Simulation summary

When atomic H adsorbed on bare TiN(100) (coverage 0.86 per nm²) is calculated with r²SCAN+rVV10, the net Bader charge of the adsorbate is -0.53 e, the work function change upon adsorption is 0.51 eV and the size of the Hirshfeld-partitioned spin moment on the adsorbed species is 0.00 Bohr magnetons.
When Ti(CH3)2 adsorbed on Al-terminated Al3Ti(110) is calculated with rev-vdW-DF2, the net Bader charge of the adsorbate is -0.51 e, the ΔΦ_ads at an area of 1.4 nm² per adsorbate is -0.52 eV and the wavenumber of the stiffest harmonic adsorbate mode is 3016 cm^-1.
When cyclo[C(CC)CCC(CH3)(O)CHCH] adsorbed on Ru(10-11) is calculated with rev-vdW-DF2, the net Bader charge of the adsorbate is -1.90 e, the ΔΦ_ads at an area of 1.59 nm² per adsorbate is -0.37 eV and the wavenumber of the stiffest harmonic adsorbate mode is 3072 cm^-1.
When ring-C6 adsorbed on Al/Sc-terminated Al3Sc(111) (ring-C6: a ring of bare carbon atoms) is calculated with rev-vdW-DF2, the net Bader charge of the adsorbate is -4.54 e, the ΔΦ_ads at an area of 1.16 nm² per adsorbate is 0.36 eV and the wavenumber of the stiffest harmonic adsorbate mode is 1174 cm^-1.